Ge substituting for one Sc atom at a depth of 4.8 Å in Sc-terminated ScSi(010), axes c < a < b | r2SCAN+rVV10 on rescaled rev-vdW-DF2 geometries (remark: the same calculation in rev-vdW-DF2 missed its lab check on pure metals; run without spin, though it may be magnetic) | substitution energy of Ge for Sc relative to bulk Ge and bulk Sc: 3.58 eV
P in place of one N atom in the top plane of the TiN(100) surface, P relaxes off the site | rev-vdW-DF2 (remark: this method missed its lab check on pure metals) | substitution energy (P taken from gaseous PH3 minus 3/2 H2, N returned to gaseous NH3 minus 3/2 H2): -0.19 eV | ΔE_seg (this site minus the equivalent site at 4.3 Å depth): -3.64 eV
substitutional As at a site 4.6 Å below the Nb(110) surface | r2SCAN+rVV10 on rescaled rev-vdW-DF2 geometries (remark: the same calculation in rev-vdW-DF2 missed its lab check on pure metals) | formation energy of substitutional As at the Nb site relative to AsH₃(g) − 3/2 H₂(g) and Nb(s): -1.97 eV
Al in place of one Ni atom 2.1 Å below the Al/Ni-terminated NiAl(110) surface | r2SCAN+rVV10 on rescaled rev-vdW-DF2 geometries (remark: the same calculation in rev-vdW-DF2 missed its lab check on pure metals) | substitution energy of Al for Ni relative to solid Al and ferromagnetic bulk Ni: 1.26 eV | ΔE_seg (this site minus the equivalent site at 4.2 Å depth): -0.43 eV
Au_Ru in a-Ru₃₇Ta₃₇N₂₆, averaged over sites | PBEsol on r2SCAN geometries (remark: not checked against measurements; a learned potential made the glass; only 2 sites gave a value) | E_f of the substitutional defect relative to bulk Au and bulk Ru: 0.52 eV
substitutional Ga at the Al site 4.1 Å below the Al/Co-terminated CoAl(110) surface | r2SCAN+rVV10 on rescaled rev-vdW-DF2 geometries (remark: the same calculation in rev-vdW-DF2 missed its lab check on pure metals; the slab may have a lower magnetic state) | formation energy of substitutional Ga at the Al site relative to GaH₃(g) − 3/2 H₂(g) and Al(s): -0.88 eV
Cu in place of one Si atom 0.5 Å below the Si-terminated tetragonal WSi2(112) surface | BEEF-vdW on rescaled rev-vdW-DF2 geometries (remark: the same calculation in rev-vdW-DF2 missed its lab check on pure metals) | substitution energy of Cu for Si relative to bulk Cu and bulk Si: 0.24 eV | ΔE_seg (this site minus the equivalent site at 4.4 Å depth): -1.36 eV
As_Ti in TiSi₂(131) (C54 phase, Si/Ti termination, site depth 4.6 Å), lattice constants ordered a < b < c | rev-vdW-DF2 (remark: this method missed its lab check on pure metals) | formation energy of substitutional As at the Ti site relative to AsH₃(g) − 3/2 H₂(g) and Ti(s): 3.09 eV
Ta substituting for one Ir atom at a depth of 3.5 Å in Si-terminated IrSi(011), axis convention b < a < c | r2SCAN+rVV10 on rescaled rev-vdW-DF2 geometries (remark: the same calculation in rev-vdW-DF2 missed its lab check on pure metals) | substitution energy of Ta for Ir relative to bulk Ta and bulk Ir: 0.78 eV
Si in place of one Ti atom 1.1 Å below the Si/Ti-terminated Ti5Si3(0001) surface | rev-vdW-DF2 (remark: this method missed its lab check on pure metals) | substitution energy of Si for Ti relative to bulk Si and bulk Ti: 1.68 eV | ΔE_seg (this site minus the equivalent site at 3.8 Å depth): 0.08 eV
substitutional Ag at a site 2.5 Å below the Cu(110) surface | RPBE on rescaled rev-vdW-DF2 geometries (remark: the same calculation in rev-vdW-DF2 missed its lab check on pure metals) | substitution energy of Ag for Cu relative to bulk Ag and bulk Cu: 0.45 eV | ΔE_seg (this site minus the equivalent site at 3.7 Å depth): 0.03 eV
substitutional Zn at a site 3.0 Å below the Mo(100) surface | rev-vdW-DF2 (remark: this method missed its lab check on pure metals) | substitution energy of Zn for Mo relative to bulk Zn and bulk Mo: 0.45 eV | ΔE_seg (this site minus the equivalent site at 4.6 Å depth): -0.42 eV
Pt in place of one Cu atom 1.0 Å below the Al-terminated θ-CuAl2(001) surface | RPBE on rescaled rev-vdW-DF2 geometries (remark: the same calculation in rev-vdW-DF2 missed its lab check on pure metals) | substitution energy of Pt for Cu relative to bulk Pt and bulk Cu: -2.08 eV | ΔE_seg (this site minus the equivalent site at 3.5 Å depth): -0.22 eV
(110) face of tantalum with one aluminum atom incorporated substitutionally in its first atomic layer | r2SCAN+rVV10 on rescaled rev-vdW-DF2 geometries (remark: the same calculation in rev-vdW-DF2 missed its lab check on pure metals) | substitution energy of Al for Ta relative to bulk Al and bulk Ta: -1.00 eV | ΔE_seg (this site minus the equivalent site at 4.6 Å depth): -0.56 eV
Cu substituting for one Si atom at a depth of 4.1 Å in Si-terminated NbSi₂(101̄2) | RPBE on rescaled rev-vdW-DF2 geometries (remark: the same calculation in rev-vdW-DF2 missed its lab check on pure metals) | substitution energy of Cu for Si relative to bulk Cu and bulk Si: 1.48 eV
one ruthenium atom incorporated in MnP-type RhSi at the rhodium lattice site 0.8 Å below the (011) surface terminated by silicon, axis convention b < a < c | r2SCAN+rVV10 on rescaled rev-vdW-DF2 geometries (remark: the same calculation in rev-vdW-DF2 missed its lab check on pure metals) | substitution energy of Ru for Rh relative to bulk Ru and bulk Rh: 0.80 eV | ΔE_seg (this site minus the equivalent site at 3.3 Å depth): 0.20 eV
Ge substituting for one Si atom at a depth of 3.2 Å in Si-terminated Mo₃Si(110) | RPBE on rescaled rev-vdW-DF2 geometries (remark: the same calculation in rev-vdW-DF2 missed its lab check on pure metals) | substitution energy of Ge for Si relative to bulk Ge and bulk Si: 0.71 eV
substitutional Mg at a lattice site 4.0 Å below the ferromagnetic Co(0001) surface | BEEF-vdW on rescaled rev-vdW-DF2 geometries (remark: the same calculation in rev-vdW-DF2 missed its lab check on pure metals) | substitution energy of Mg for Co relative to solid Mg and ferromagnetic bulk Co: 0.72 eV
H substituting for one Si atom at a depth of 3.0 Å in Si-terminated NiSi₂(111), H sits at the side of the vacancy, whose formation is included | BEEF-vdW on rescaled rev-vdW-DF2 geometries (remark: the same calculation in rev-vdW-DF2 missed its lab check on pure metals) | substitution energy (H taken from gaseous ½ H2, Si returned to solid Si): 1.11 eV | ΔE_seg (this site minus the equivalent site at 4.6 Å depth): -0.06 eV
substitutional Zn at a site 5.2 Å below the Rh(110) surface | BEEF-vdW on rescaled rev-vdW-DF2 geometries (remark: the same calculation in rev-vdW-DF2 missed its lab check on pure metals) | substitution energy of Zn for Rh relative to bulk Zn and bulk Rh: -0.57 eV
Br substituting for one Pt atom at a depth of 4.0 Å in Si-terminated PtSi(011), axis convention b < a < c | BEEF-vdW on rescaled rev-vdW-DF2 geometries (remark: the same calculation in rev-vdW-DF2 missed its lab check on pure metals; metastable, as a structure with a displaced host atom lies over 1 eV lower) | energy to replace one platinum atom with bromine, referred to gaseous HBr less half a molecule of H₂ and to solid platinum: 5.30 eV
Pd in place of one Si atom 2.5 Å below the Ni/Si-terminated NiSi(111) surface, axes b < a < c | RPBE on rescaled rev-vdW-DF2 geometries (remark: the same calculation in rev-vdW-DF2 missed its lab check on pure metals) | substitution energy of Pd for Si relative to bulk Pd and bulk Si: 0.96 eV | ΔE_seg (this site minus the equivalent site at 4.9 Å depth): -0.25 eV
substitutional Cl at the Si site 4.2 Å below the Ru/Si-terminated CsCl-type RuSi(110) surface | RPBE on rescaled rev-vdW-DF2 geometries (remark: the same calculation in rev-vdW-DF2 missed its lab check on pure metals) | energy to replace one silicon atom with chlorine, referred to gaseous HCl less half a molecule of H₂ and to solid silicon: 5.42 eV
Sn substituting for one Co atom at a depth of 3.8 Å in Si-terminated CoSi₂(111) | r2SCAN+rVV10 on rescaled rev-vdW-DF2 geometries (remark: the same calculation in rev-vdW-DF2 missed its lab check on pure metals; the thin clean slab is slightly more stable with its upper planes slid; metastable, as a structure with a displaced host atom lies lower) | substitution energy (Sn taken from solid α-Sn, Co returned to ferromagnetic solid Co): 3.90 eV